According to DFT-r2SCAN, a neutral O vacancy (Vac<sub>O</sub>) (next to 1 Se and 2 V) in monoclinic O<sub>4</sub>SeV (No. 14) (48-atom cell) has a mean radial shift ⟨Δr⟩ of the defect's first neighbours (negative if inward) of -0.033 angstrom and a max. displacement of host atoms of 0.223 angstrom.
According to PBE+D3(BJ), a neutral Se-on-W antisite defect (Se<sub>W</sub>) in 2H-tungsten diselenide (No. 194) (under +1% of biaxial strain in the (0001) plane, 24-atom cell) has a mean radial shift ⟨Δr⟩ of the defect's first neighbours (negative if inward) of 0.082 angstrom and a max. displacement of host atoms of 0.154 angstrom.
According to DFT-r2SCAN, a neutral Ti vacancy (V<sub>Ti</sub>) in columbite titania (24-atom cell) has a mean radial shift ⟨Δr⟩ of the defect's first neighbours (negative if inward) of 0.151 angstrom and a max. displacement of host atoms of 0.334 angstrom.
According to DFT-PBE, a neutral Ag-on-Al antisite in chalcopyrite AgAlS2 (I-42d) (32-atom cell) has a mean radial shift ⟨Δr⟩ of the defect's first neighbours (negative if inward) of 0.185 angstrom and a max. displacement of host atoms of 0.195 angstrom.
According to PBE+D3(BJ), a neutral S-on-W antisite defect (S<sub>W</sub>) in trigonal MoSSe<sub>3</sub>W (No. 156) (24-atom cell) has a mean radial shift ⟨Δr⟩ of the defect's first neighbours (negative if inward) of 0.087 angstrom and a max. displacement of host atoms of 0.178 angstrom.
At the DFT-PBE level, a neutral W vacancy (V<sub>W</sub>) (6-fold site) in monoclinic CuGaO<sub>8</sub>W<sub>2</sub> (No. 3) (24-atom cell) shows a mean radial shift ⟨Δr⟩ of the defect's first neighbours (negative if inward) of 0.216 angstrom and a max. displacement of host atoms of 0.387 angstrom.
At the DFT-PBEsol level, a neutral Si-on-Co antisite in LaCoSi (P4/nmm) (24-atom cell) shows a mean radial shift ⟨Δr⟩ of the defect's first neighbours (negative if inward) of 0.106 angstrom and a max. displacement of host atoms of 0.112 angstrom.
According to DFT-PBEsol, a neutral Lu vacancy (V<sub>Lu</sub>) in cubic CdLu<sub>2</sub>Se<sub>4</sub> (No. 227) (28-atom cell) has a mean radial shift ⟨Δr⟩ of the defect's first neighbours (negative if inward) of -0.019 angstrom and a max. displacement of host atoms of 0.272 angstrom.